Simulation summary

Al (space group Fm-3m), randomly placed Ge atoms on Al sites, 25.0 per 100 lattice sites | r²SCAN on PBEsol geometries | rough share of the projected density of states at the Fermi level (on Al) 56 % | rough share of the projected density of states at the Fermi level (on Ge) 44 %